Computed values

| crystal | space group | system | theory | remark | result |
|---|---|---|---|---|---|
| Mo3WS8 | Imm2 | +1% biaxial strain in the (010) plane | r²SCAN+D3(BJ) | - | a-axis lattice constant 3.201 Å; b 24.58 Å; unit-cell parameter c 5.545 Å; mass density 5.542 g cm⁻³; average nearest-neighbor distance 2.407 Å; shortest S–neighbor distance in the first coordination shell 2.403 Å |
| Ge₂SbS₂I₃ | Cmcm | at 2 GPa | DFT (LDA) | doubtful | hole effective mass (harmonic mean over directions) 0.851 m0 |